DFT results

Formula; Space group; Method; Calculated bandgap [eV]
B6N5P; Amm2; r2SCAN+D3(BJ); 0.44